{"formula": "TlHS", "sg": "P21/m", "xc": "r2SCAN meta-GGA", "mean electron effective mass [electron masses]": 0.47}
{"formula": "calcium lanthanum technetium silicide CaLaTc4Si4", "sg": "P4/mmm, #123", "xc": "GGA-PBEsol", "mean linear thermal expansion at 300 K in the full quasi-harmonic approximation by PBEsol [10⁻⁶/K]": 6.2, "share of the other modes' expansion at 300 K that stiffening modes cancel, by PBEsol [%]": 6}